Calculated properties

Within HSE06 + spin-orbit coupling, the ZnSe/In0.125Al0.25Ga0.625As interface, coherently strained to (110)-oriented Ge is found to have a VBO (ZnSe − In0.125Al0.25Ga0.625As) of -0.905 eV, a theoretical band gap of ZnSe of 2.32 eV and a theoretical band gap of In0.125Al0.25Ga0.625As of 1.50 eV.